Calculated properties

Formula & System & Method & Remark & Result \\
\hline
a-SrTiO$_3$ & reaction Ti-O + H2 → Ti-H + H-O of one molecule with one Ti-O bond, at one 1.98 Å bond picked for a low transition state, with the attacked Ti bonded to 5 O, and the leaving O to 3 Ti and 1 Sr at angles of 96°, 107° and 156° to the bond, in the product & r²SCAN+rVV10 & a learned potential made the glass; other bonds change too; reducing the cations instead may be far more favourable; the attacked bond doesn't fully break & Bader charge of the attacked Ti 2.21 e; Bader charge of the leaving O -1.32 e; Bader charge of the molecule's attacking H -0.67 e; Bader charge of the transferred H 0.62 e \\
a-TiO$_2$ & reaction Ti-O + HCl → Ti-Cl + H-O of one molecule with one Ti-O bond, pre-reaction complex at one 1.92 Å bond chosen for its low TS energy, attacked Ti coordinated by 5 O, leaving O by 3 Ti at 101° and 131° to that bond & r²SCAN+rVV10 & a learned potential made the glass & Bader charge of the attacked Ti 2.26 e; Bader charge of the leaving O -1.25 e; Bader charge of the molecule's Cl -0.39 e; Bader charge of the transferred H 0.38 e \\